DFT results

With HSE06, we obtain for the Y$_{Al}$–Hf$_{Al}$ complex in wurtzite AlN [P6$_3$mc, #186] (charge 0, spin 1/2, about C1 symmetry, nucleus: Al with 4 N at 1.88 to 1.89 Å, 5.31 Å from the atom with the most spin) (remark: the isotropic part lacks core polarization) a principal ²⁷Al hyperfine value (smallest in size) of 20.6 MHz, a principal ²⁷Al hyperfine value (middle in size) of 20.6 MHz and a principal ²⁷Al hyperfine value (largest in size) of 23.5 MHz.
Calculations on Hf on Al's site next to N on O's site in α-Al2O3 [R-3c] (charge +1, spin 1/2, about C1 symmetry, nucleus: Al with 5 O at 1.81 to 2.04 Å and 1 N at 1.93 Å, 1.93 Å from the atom with the most spin) with HSE06 (remark: the isotropic part lacks core polarization) yield a principal ²⁷Al hyperfine value (smallest in size) of -20.2 MHz, a principal ²⁷Al hyperfine value (middle in size) of -24.1 MHz and a principal ²⁷Al hyperfine value (largest in size) of -24.2 MHz.